DFT results

| crystal | space group | case | method | remark | log10 of Li's tracer diffusion coefficient (or its upper limit) at 700 K in the perfect crystal, in dynamics under a universal potential [cm²/s] | log10 of Li's ionic conductivity (or its upper limit) at 700 K in the perfect crystal, in dynamics under a universal potential [S/cm] |
|---|---|---|---|---|---|---|
| orthorhombic Li2S3Si | Cmc21, orthorhombic | element: Li, temperature: 700, vacancies: 0 | PET-MAD, by classical dynamics | an upper limit | -8.05 | -3.21 |